DFT results

Crystal & Space group & System & Functional & Result \\
\hline
hexagonal Mg$_2$Ni & - & - & TPSS & density of states within about 0.4 eV of the Fermi level 0.489 states/eV per atom \\
trigonal ordered W$_{0.125}$Mo$_{0.875}$N & P3m1 & -4.5% equibiaxial strain in (0001) & DFT (PBE) & density of states within about 0.4 eV of the Fermi level 0.506 states/eV per atom; energy relative to the unstrained cell 84.75 meV/atom; mean in-plane stress, positive in tension -29.50 GPa \\